Calculated properties

the gas-phase abstraction Rh(acac)(cod) + CH3 → Rh(cyclo[CH2CH2CHCHCH2CHCHCH])(acac) + CH4, acac: acetylacetonate, cod: 1,5-cyclooctadiene by PBE0-D3(BJ)//ωB97X-D3(BJ) (remark: the same calculation in ωB97M-V missed its lab check on activation energies) => ΔH‡(298 K) relative to separated reactants on the doublet surface 17.8 kJ mol⁻¹
gas-phase reaction Pt(CH3)2(CO)2 + CH3OH → Pt(CH3O)(CH3)(CO)2 + CH4 by PBE0-D3(BJ)//ωB97X-D3(BJ) (remark: the same calculation in ωB97M-V missed its lab check on activation energies) => singlet TS enthalpy relative to isolated reactants (T = 298 K) 153.8 kJ mol⁻¹
the gas-phase oxidative addition RhH(CO)3 + N2H4 → RhH(NH2)2(CO)3 by CCSD(T)//ωB97X-D3(BJ) (remark: the same calculation in ωB97M-V missed its lab check on activation energies; spin-contaminated; its basis overbinds saddles with such heavy atoms, so the barrier is probably too low) => singlet TS enthalpy relative to isolated reactants (T = 298 K) 187.3 kJ mol⁻¹
gas-phase reaction CH2CHNCCH2 → CH2CNH + C2H2 by rev-vdW-DF2//PBE0-D3(BJ) (remark: the same calculation in ωB97M-V missed its lab check on main-group barriers) => ΔH‡_298 (single step) 318.5 kJ mol⁻¹
bimolecular oxidative-addition reaction between Pt(PF3)3(g) and CH3CH2I(g) producing Pt(C2H5)I(PF3)3(g) by ωB97M-V//ωB97X-D3(BJ) (remark: this method missed its lab check on activation energies; backside and radical paths weren't searched) => singlet TS enthalpy relative to isolated reactants (T = 298 K) 105.9 kJ mol⁻¹
homogeneous gas reaction AlF3 + GeH3 → AlF2 + GeH3F (abstraction route) by r2SCAN-D4//ωB97X-D3(BJ) (remark: the same calculation in ωB97M-V missed its lab check on activation energies; the saddle lies below the separated products) => ΔH‡(298 K) relative to separated reactants on the doublet surface 41.1 kJ mol⁻¹
gas-phase addition Mo((CH3)3CN)2Cl2 + HI → Mo((CH3)3CNH)((CH3)3CN)Cl2I by ωB97M-V//ωB97X-D3(BJ) (remark: not checked against measurements) => singlet TS enthalpy relative to isolated reactants (T = 298 K) 12.5 kJ mol⁻¹
gas-phase oxidative addition Ir(EtCp)(CO) + CH3CH2I → Ir(C2H5)(EtCp)I(CO) by r2SCAN-D4//ωB97X-D3(BJ) (remark: the same calculation in ωB97M-V missed its lab check on activation energies; strong spin-orbit coupling is left out; backside and radical paths weren't searched) => singlet TS enthalpy relative to isolated reactants (T = 298 K) -43.2 kJ mol⁻¹
gas-phase reaction GeH3F + HF → GeH2F2 + H2 by PW6B95-D3(BJ)//ωB97X-D3(BJ) (remark: the same calculation in ωB97M-V missed its lab check on activation energies) => singlet TS enthalpy relative to isolated reactants (T = 298 K) 122.0 kJ mol⁻¹
insertion SiCl4(g) + SiHCl(g) → SiHCl2SiCl3(g) by CCSD(T)//ωB97X-D3(BJ) (remark: the same calculation in ωB97M-V missed its lab check on activation energies) => singlet TS enthalpy relative to isolated reactants (T = 298 K) 25.7 kJ mol⁻¹
abstraction reaction Si(CH3)4 + Cl → Si(CH2)(CH3)3 + HCl in the gas phase by ωB97M-V//ωB97X-D3(BJ) (remark: this method missed its lab check on activation energies; the saddle lies below the separated products) => ΔH‡(298 K) relative to separated reactants on the doublet surface -14.4 kJ mol⁻¹
gas-phase abstraction Pt(CH3)2(cod) + Br → Pt(CH2)(CH3)(cod) + HBr, cod: 1,5-cyclooctadiene by PW6B95-D3(BJ)//ωB97X-D3(BJ) (remark: the same calculation in ωB97M-V missed its lab check on activation energies; the saddle lies below the separated products) => ΔH‡(298 K) relative to separated reactants on the doublet surface 7.6 kJ mol⁻¹